Calculated properties

When the sodium lanthanum sulfide NaLaS₂ (R3̄m, #166) is calculated with DFT-PBEsol, the calculated smallest valence-to-conduction band gap at the same k-point is 2.873 eV.

We ran DFT-PBEsol on LaPdAs (I41md) and found that its lowest ω_opt(Γ) (< 0 if imaginary) is 46.67 1/cm.

When Cu₃PSe₄ (P4̄3m, #215) is calculated with DFT-r2SCAN, the a is 5.473 Å, the calculated density is 5.443 g/cm^3 and the ⟨dNN⟩ is 2.347 Å.

We ran PBEsol+DMFT on the potassium sodium vanadium selenide KNa₂VSe₄ (I4̄2m, #121) and found that its maximum dynamically screened moment of a d shell in the paramagnetic state is 0.059 Bohr magnetons and its largest instantaneous d-shell moment m_inst is 1.715 Bohr magnetons.

We ran DFT-r2SCAN on the gold arsenide AuAs (P3̄m1, #164) and found that its ab-plane electron-phonon resistivity at 300 K is 12.09 μΩ cm, its c-axis resistivity due to electron-phonon scattering at 300 K is 20.04 μΩ cm, its total EPC strength λ is 0.471 and its mean free path of electrons at 300 K is 9.585 nm.

When the magnesium cadmium oxide MgCd₃O₄ (Cmmm, #65) is calculated with DFT-r2SCAN, the ΔEf is -1.64 eV atom⁻¹.

We ran DFT (LDA) on 1T-VS2 (P-3m1) (+3.38% shear strain between [11-20] and [0001]) and found that its net magnetic moment μ is 0.00 μ_B/atom.

We ran DFT-HSE06 on CaPt5Bi6 (R32) and found that its cell volume per atom is 24.8 Å^3/atom.